BiZnInS4 in Imma
functional: r2SCAN
highest LO frequency of the IR-active modes: 329 cm^-1

InSe in Pnnm
functional: r2SCAN and r2SCAN+rVV10
highest LO frequency of the IR-active modes: 205 cm^-1

KHC$_{3}$O$_{2}$ in P2$_{1}$/c, #14
functional: r2SCAN
highest LO frequency of the IR-active modes: 3118 cm^-1

Ba$_{2}$MnGe$_{2}$O$_{7}$ in P-42$_{1}$m, #113
functional: r2SCAN+U and HSE06
highest LO frequency of the IR-active modes: 853 cm^-1